First-principles data

HSE12s run on Cu3Ag(001) surface in Imma, No. 74, 22.1 Å slab (remark: doubtful) finished: density of states within about 0.2 eV of the Fermi level = 0.206 states/eV per atom
DFT (r2SCAN) run on CoMnBaP2(100) surface in I-4m2, No. 119, 5.7 Å slab (remark: doubtful) finished: density of states within about 0.2 eV of the Fermi level = 0.362 states/eV per atom, spin polarisation near the Fermi level = 7.64 %, largest spin moment on one atom = 3.563 μB